First-principles data

compound; system; theory; remark; result
clean Co(0001) surface; "surface Co atom (bonded to H and 9 Co; level with the adsorbate-free surface's top heavy atom; one of 2 alike) beside reacted BuSH (split into C4H9S (on Co) and H (on Co)), areal coverage of 1.19 per square nanometer"; RPBE ΔSCF on r2SCAN+rVV10 geometries; "its lab check passed, but had no case like this; its calibration, in a metal, may not carry over; other products may be lower; about the mean of a spin-split line"; binding energy Eb of the cobalt 2p3/2 level with respect to the Fermi energy after calibration to one experimental line 778.19 eV
amorphous 4:2:3 indium-gallium-zinc oxide; "O atom (bonded to 1 In, 1 Ga and 1 Zn; 2.83 Å from the defect) at interstitial H (charge -1; as H on metal; nearest metals In at 1.8 Å, Ga at 2.3 Å, Ga at 2.7 Å, Zn at 2.8 Å and Zn at 3.0 Å)"; DFT (r2SCAN); "such values missed their lab check; a learned potential made the glass; usually not the lowest form at this charge"; "¹⁷O C_Q 5.11 MHz; quadrupolar asymmetry 0.44"